First-principles data

Q: What does vdW-DF-C09 give for the (001) facet of intermetallic Hf₂Ni₃Cu₄ (C2/m) (film thickness 12.0 Å)?
A: The DOS near E_F (about ±0.2 eV) is 0.515 states/eV per atom.

Task: estimate the r²SCAN result for Hf replacing Au in β-Ti₃Au (Pm-3n) (1 of 8 replaced).
Answer: DOS near E_F (about ±0.4 eV) 1.150 states/eV per atom

Task: estimate the r2SCAN+D4 result for a neutral In-site vacancy (site 1 of 2) in In₂Ga₂S₃Te (P3m1) (32-atom simulation cell).
Answer: maximum site-projected spin moment 0.100 Bohr magnetons

Task: estimate the vdW-DF3-opt2 result for Cd replacing Cu in barium lanthanum copper oxide (BaLaCuO₄) (I4mm) (1 of 5 replaced) (remark: doubtful: it includes the strain energy of another functional's geometry).
Answer: substitution energy E_sub 0.3 eV

Task: estimate the LDA result for hafnium vanadium gallium nitride (HfV₃Ga₂N₂) (P3m1).
Answer: DOS near E_F (about ±0.4 eV) 0.691 states/eV per atom

Task: estimate the TASK result for Na replacing Hf in intermetallic HfZrTa₄ (F-43m) (1 of 4 replaced).
Answer: DOS near E_F (about ±0.4 eV) 1.191 states/eV per atom

Task: estimate the r²SCAN result for Bi replacing S in CuIn₃P₂S₂ (P-4m2) (1 of 8 replaced).
Answer: calculated energy gap between occupied and unoccupied states 0.000 eV

Q: What does PBEsol+D3(BJ) give for Au substituting for Zn in zinc-blende ZnS (F-43m) (3.7% Au)?
A: The calculated widest band gap in the vicinity of the Fermi level is 1.583 eV and the calculated energy gap between occupied and unoccupied states is 0.000 eV.
Experimentally, undoped ZnS (zincblende, F-43m) has a band gap of 3.7 eV (300 K).

Task: estimate the rVV10 result for a sheet of Hf₂S₃Se (Pm) (1 ML).
Answer: E_vac − E_VBM 6.2 eV

Q: What does r²SCAN give for copper antimonide (Cu₃Sb) (Pm-3m)?
A: The unit-cell parameter a is 3.867 Å, the density is 8.973 g/cm^3, the average nearest-neighbor distance is 2.734 Å and the Cu–neighbour distance averaged over the 12 closest atoms is 2.734 Å.

Q: What does GGA-PBEsol give for the (11-20) surface of Ba2MgAu6Si (R-3m) (10.1 Å film)?
A: The calculated bandgap is 0.0 eV.

Task: estimate the DD-PBE0 result for a neutral N vacancy (next to 2 Ga and 2 In) in In3Ga2AlN6 (P2) (24-atom cell).
Answer: calculated energy gap between occupied and unoccupied states 0.000 eV

Task: estimate the r²SCAN result for Li substituting for Sn in RhSn2 (I4/mcm) (1 in 16) (remark: doubtful).
Answer: substitution energy E_sub -0.3 eV

Task: estimate the GGA-PBEsol result for the (110) facet of indium tin telluride (InSn₂Te₄) (I-42d) (film thickness 7.4 Å).
Answer: vacuum work function 4.8 eV

Q: What does GGA-PBEsol give for a (0001) film of VSn2 (about 7 Å thick, with Ge for the outermost Sn)?
A: The DOS near E_F (about ±0.2 eV) is 1.131 states/eV per atom, the electron spin polarization in an energy window around E_F is 31.50 % and the maximum site-projected spin moment is 2.198 Bohr magnetons.

Task: estimate the r²SCAN result for Cu₅AuAg₂In₆Sn₂ (Fmm2).
Answer: cell volume per atom 19 Å³ per atom